Computed values

crystal	space group	functional	average volume per atom [A^3/atom]
Cu12Zn6SnSi5Te12S12	C2	r2SCANh	22.2